Computed values

1. amorphous indium gallium zinc oxide with an atomic ratio of In:Ga:Zn = 1:4:1, O atom (neighbours Ga at 1.83 Å (which has 4 O), Ga at 1.86 Å (3 O), In at 2.21 Å (6 O); 2.3 Å from the defect) at an O vacancy (charge 0; the missing O was bonded to 3 Ga; nearest metals Ga at 1.6 Å, Ga at 1.7 Å, Ga at 2.4 Å, Ga at 2.8 Å and Ga at 3.2 Å): r2SCAN (remark: such values missed their lab check; a learned potential made the glass) quadrupole coupling C_Q of ¹⁷O 7.12 MHz, field-gradient asymmetry η 0.27
2. amorphous InGaZnO4 of low density (5.24 g/cm³), O atom (of a hydroxyl; neighbours Ga at 1.93 Å (which has 3 O), In at 2.09 Å (5 O), In at 2.62 Å (6 O); H at 1.012 Å; 1.01 Å from the defect) at interstitial H (charge -1; as a hydroxyl; nearest metals Ga at 2.5 Å, In at 2.6 Å, In at 2.8 Å, In at 2.8 Å and In at 3.1 Å): HSE06 on r²SCAN geometries (remark: such values missed their lab check; a learned potential made the glass; metals trap two of the electrons, and in HSE06 such forms are almost never as stable as charge +1) quadrupole coupling C_Q of ¹⁷O 5.28 MHz, field-gradient asymmetry η 0.61
3. amorphous indium gallium zinc oxide with an atomic ratio of In:Ga:Zn = 3:1:1, O atom (bonded to 3 In; 3.05 Å from the defect) at interstitial H (charge -1; as H on metal; nearest metals In at 1.9 Å, In at 2.0 Å, In at 2.7 Å, Zn at 2.9 Å and In at 3.2 Å): r2SCAN (remark: such values missed their lab check; a learned potential made the glass; usually not the lowest form at this charge; includes a lasting rearrangement of the glass) quadrupole coupling C_Q of ¹⁷O 5.45 MHz, field-gradient asymmetry η 0.23
4. amorphous In-Ga-Zn oxide (In:Ga:Zn = 3:1:2), O atom (bonded to 2 In and 2 Zn at 1.98 to 2.34 Å), defect-free, quenched sample 4: LAK on r²SCAN geometries (remark: such values missed their lab check; a learned potential made the glass) quadrupole coupling C_Q of ¹⁷O -3.04 MHz
5. gallium zinc oxide (amorphous, 1 Ga per 5 Zn), O atom (bonded to 1 Ga and 2 Zn; 2.51 Å from the defect) at interstitial H (charge -1; as H on metal; nearest metals Zn at 1.6 Å, Zn at 1.8 Å, Zn at 2.6 Å, Ga at 2.9 Å and Zn at 3.2 Å): HSE06 on r²SCAN geometries (remark: such values missed their lab check; a learned potential made the glass; usually not the lowest form at this charge) quadrupole coupling C_Q of ¹⁷O 4.71 MHz
6. gallium zinc oxide (amorphous, 5 Ga per 1 Zn), O atom (bonded to 3 Ga at 1.86 to 1.93 Å) (the highest in coupling of 3 such), pristine, quenched model 1: HSE06 on r²SCAN geometries (remark: such values missed their lab check; a learned potential made the glass) quadrupole coupling C_Q of ¹⁷O 6.85 MHz
7. amorphous In-Zn oxide (In:Zn = 1:3), O atom (bonded to 1 In and 3 Zn; 3.01 Å from the defect) at an O vacancy holding one H (charge +1; as H on metal; the missing O was bonded to 1 In and 3 Zn; nearest metals Zn at 1.7 Å, In at 2.1 Å, Zn at 2.2 Å, Zn at 2.5 Å and Zn at 3.1 Å): LAK on r²SCAN geometries (remark: such values missed their lab check; a learned potential made the glass) quadrupole coupling C_Q of ¹⁷O -1.85 MHz
8. amorphous indium gallium zinc oxide with an atomic ratio of In:Ga:Zn = 2:2:1, O atom (bonded to 3 Ga at 1.84 to 2.07 Å), pristine, quenched model 7: r²SCAN with semicore states (remark: such values missed their lab check; a learned potential made the glass) quadrupole coupling C_Q of ¹⁷O 3.25 MHz
9. indium zinc oxide (amorphous, 1 In per 2 Zn), O atom (bonded to 3 Zn; to 1 In and 3 Zn without the defect; 2.94 Å from the defect) at an O vacancy holding one H (charge +1; as H on metal; the missing O was bonded to 1 In and 2 Zn; nearest metals Zn at 1.9 Å, In at 2.0 Å, Zn at 2.0 Å, In at 3.2 Å and Zn at 3.3 Å): LAK on r²SCAN geometries (remark: such values missed their lab check; a learned potential made the glass) quadrupole coupling C_Q of ¹⁷O 3.31 MHz
10. indium gallium oxide (amorphous, 1 In per 2 Ga), O atom (bonded to 1 In and 2 Ga; 3.76 Å from the defect) at an O vacancy holding two H (charge +2; as one H on metal and a hydroxyl; the missing O was bonded to 4 Ga; nearest metals Ga at 1.8 Å, Ga at 2.0 Å, Ga at 2.2 Å, Ga at 2.2 Å and Ga at 3.3 Å): r2SCAN (remark: such values missed their lab check; a learned potential made the glass) quadrupole coupling C_Q of ¹⁷O 5.16 MHz, field-gradient asymmetry η 0.33
11. glassy Ga$_{2}$O$_{3}$, O atom (bonded to 3 Ga at 1.83 to 2.01 Å), pristine, quenched model 4: LAK on r²SCAN geometries (remark: such values missed their lab check; a learned potential made the glass) quadrupole coupling C_Q of ¹⁷O 5.83 MHz
12. glassy In$_{2}$O$_{3}$, O atom (bonded to 3 In; 3.98 Å from the defect) at interstitial H (charge -1; as a hydroxyl; nearest metals In at 2.7 Å, In at 2.8 Å, In at 2.9 Å, In at 3.0 Å and In at 3.1 Å): HSE06 on r²SCAN geometries (remark: such values missed their lab check; a learned potential made the glass; it may ionize in a larger cell; metals trap two of the electrons, and in HSE06 such forms are almost never as stable as charge +1) quadrupole coupling C_Q of ¹⁷O 5.69 MHz
13. amorphous indium gallium zinc oxide with an atomic ratio of In:Ga:Zn = 4:1:1, O atom (bonded to 2 In and 1 Ga; 3.12 Å from the defect) at an O vacancy holding one H (charge +1; as H on metal; the missing O was bonded to 3 In and 1 Ga; nearest metals In at 2.2 Å, In at 2.2 Å, In at 2.3 Å, Ga at 2.4 Å and In at 3.1 Å): LAK on r²SCAN geometries (remark: such values missed their lab check; a learned potential made the glass) quadrupole coupling C_Q of ¹⁷O 4.61 MHz
14. amorphous In-Ga-Zn oxide (In:Ga:Zn = 2:1:1), O atom (bonded to 2 In and 1 Ga; 2.93 Å from the defect) at an O vacancy (charge 0; the missing O was bonded to 1 In, 1 Ga and 1 Zn; nearest metals Ga at 1.5 Å, In at 1.9 Å, Zn at 2.5 Å, Ga at 3.4 Å and Zn at 3.5 Å): LAK on r²SCAN geometries (remark: such values missed their lab check; a learned potential made the glass) quadrupole coupling C_Q of ¹⁷O 4.53 MHz
15. amorphous indium gallium zinc oxide with an atomic ratio of In:Ga:Zn = 5:1:6, O atom (bonded to 2 In and 2 Zn; 2.43 Å from the defect) at an O vacancy (charge +2; the missing O was bonded to 2 In and 2 Zn; nearest metals In at 2.2 Å, Zn at 2.2 Å, Zn at 2.2 Å, In at 2.3 Å and Zn at 3.6 Å): r2SCAN (remark: such values missed their lab check; a learned potential made the glass; includes a lasting rearrangement of the glass; the sign means little, as η is near 1) quadrupole coupling C_Q of ¹⁷O -2.40 MHz, field-gradient asymmetry η 0.99
16. amorphous In-Zn oxide (In:Zn = 1:1), O atom (bonded to 2 In and 2 Zn; 3.02 Å from the defect) at an O vacancy holding one H (charge -1; as H on metal; the missing O was bonded to 3 In and 1 Zn; nearest metals In at 1.7 Å, In at 2.3 Å, In at 2.5 Å, In at 2.5 Å and Zn at 3.5 Å): r2SCAN (remark: such values missed their lab check; a learned potential made the glass; it may ionize in a larger cell; metals trap two of the electrons, and in HSE06 such forms are almost never as stable as charge +1) quadrupole coupling C_Q of ¹⁷O 6.49 MHz, field-gradient asymmetry η 0.34
17. amorphous indium gallium zinc oxide with an atomic ratio of In:Ga:Zn = 1:3:2, O atom (bonded to 1 In and 2 Zn at 1.92 to 2.01 Å), pristine, quenched model 1: LAK on r²SCAN geometries (remark: such values missed their lab check; a learned potential made the glass) quadrupole coupling C_Q of ¹⁷O 4.87 MHz
18. amorphous In-Ga-Zn oxide (In:Ga:Zn = 1:3:6), O atom (bonded to 1 Ga and 3 Zn; 1.57 Å from the defect) at an O vacancy (charge +2; the missing O was bonded to 1 Ga and 3 Zn; nearest metals Zn at 2.1 Å, Ga at 2.3 Å, Zn at 2.5 Å, Zn at 2.6 Å and Zn at 3.1 Å): LAK on r²SCAN geometries (remark: such values missed their lab check; a learned potential made the glass; includes a lasting rearrangement of the glass) quadrupole coupling C_Q of ¹⁷O 2.72 MHz
19. amorphous In-Ga-Zn oxide (In:Ga:Zn = 2:1:3), O atom (bonded to 2 In and 2 Zn; 2.98 Å from the defect) at an O vacancy (charge +2; the missing O was bonded to 2 In, 1 Ga and 1 Zn; nearest metals In at 2.4 Å, In at 2.5 Å, Zn at 2.6 Å, Ga at 2.8 Å and Zn at 2.9 Å): LAK on r²SCAN geometries (remark: such values missed their lab check; a learned potential made the glass) quadrupole coupling C_Q of ¹⁷O -2.90 MHz
20. amorphous In-Ga-Zn oxide (In:Ga:Zn = 4:2:3), O atom (bonded to 3 In and 1 Zn at 2.00 to 2.32 Å), defect-free, quenched sample 5: r²SCAN with semicore states (remark: such values missed their lab check; a learned potential made the glass) quadrupole coupling C_Q of ¹⁷O 3.10 MHz
21. amorphous indium gallium zinc oxide with an atomic ratio of In:Ga:Zn = 1:1:4, O atom (bonded to 2 In and 2 Zn; 3.09 Å from the defect) at an O vacancy holding one H (charge -1; as H on metal; the missing O was bonded to 1 In and 2 Zn; nearest metals Zn at 1.9 Å, Zn at 1.9 Å, In at 2.5 Å, Zn at 3.0 Å and Ga at 3.1 Å): HSE06 on r²SCAN geometries (remark: such values missed their lab check; a learned potential made the glass; metals trap two of the electrons, and in HSE06 such forms are almost never as stable as charge +1; includes a lasting rearrangement of the glass) quadrupole coupling C_Q of ¹⁷O 2.32 MHz
22. amorphous indium gallium zinc oxide with an atomic ratio of In:Ga:Zn = 10:1:1, O atom (bonded to 4 In; 2.68 Å from the defect) at an O vacancy holding one H (charge -1; as H on metal; the missing O was bonded to 4 In; nearest metals In at 1.7 Å, In at 1.9 Å, In at 2.2 Å, In at 3.1 Å and In at 3.7 Å): HSE06 on r²SCAN geometries (remark: such values missed their lab check; a learned potential made the glass; it may ionize in a larger cell; metals trap two of the electrons, and in HSE06 such forms are almost never as stable as charge +1) quadrupole coupling C_Q of ¹⁷O 1.54 MHz
23. indium gallium oxide (amorphous, 2 In per 1 Ga), O atom (bonded to 3 In and 1 Ga; 3.12 Å from the defect) at an O vacancy (charge 0; the missing O was bonded to 2 In and 1 Ga; nearest metals In at 1.7 Å, In at 1.7 Å, Ga at 2.6 Å, Ga at 3.1 Å and Ga at 3.3 Å): HSE06 on r²SCAN geometries (remark: such values missed their lab check; a learned potential made the glass; it may ionize in a larger cell) quadrupole coupling C_Q of ¹⁷O -2.82 MHz
24. amorphous Ga-Zn oxide (Ga:Zn = 1:2), O atom (bonded to 2 Ga and 2 Zn; to 1 Ga and 2 Zn without the defect; 2.84 Å from the defect) at interstitial H (charge -1; as H on metal; nearest metals Ga at 1.5 Å, Zn at 2.2 Å, Zn at 2.3 Å, Zn at 2.9 Å and Zn at 3.4 Å): HSE06 on r²SCAN geometries (remark: such values missed their lab check; a learned potential made the glass; usually not the lowest form at this charge) quadrupole coupling C_Q of ¹⁷O 3.13 MHz